First-principles data

Crystal & Case & Method & Result \\
\hline
the first intermediate in the aqueous cleavage of the Si-N bond of SiF3-NHSiH3 (a cluster model of silicon nitride) by water & 3 further explicit waters, in pure water, associative path; at this point: adduct & B3LYP-D4/C-PCM & Si-N distance (bond to the leaving group) 1.711 Å; Si-O distance (new bond) 1.732 Å; angle between the new bond and the bond to the leaving group 124 degrees \\
second transition state in the aqueous cleavage of the Si-N bond of Si(NH2)2(OH)-NHSiH3 (a cluster model of silicon nitride) by OH⁻ with N(CH3)4⁺ & 3 further explicit waters, etchant at 1 mol/L, its parts already together, associative path; at this point: H transfer & B3LYP-D4/C-PCM & Si-N distance (bond to the leaving group) 1.970 Å; magnitude of the imaginary frequency 957 cm-1 \\
intermediate in the aqueous cleavage of the Si-N bond of Si(CH3)(OH)2-NHSiH3 (a cluster model of SiCN) by water & 3 further explicit waters, in pure water, associative path; at this point: adduct & B3LYP-D4/C-PCM & Si-N distance (bond to the leaving group) 2.003 Å \\
second activated complex formed as HF acts with H3O⁺ to break the Si–N bond of Si(OH)3-N(CH3)2 (a cluster mimicking SiCN) in aqueous solution & 3 further explicit waters, etchant at 1 mol/L, its parts already together, associative path; at this point: Si-N breaks and H transfer & B3LYP-D4/C-PCM & Si-N distance (bond to the leaving group) 2.877 Å; magnitude of the imaginary frequency 112 cm-1 \\